{"formula": "SiSe2", "sg": "Ibam", "xc": "r2SCAN+D3(BJ)", "remark": "doubtful: it relaxed to a cell whose proportions differ from the given one's by over 8%", "K0 [GPa]": 15}
{"formula": "NbMoRu2Co2", "sg": "P-3m1", "case": "2 + 2 superlattice", "xc": "MACE-MPA-0 (machine-learned potential)", "K0 [GPa]": 269}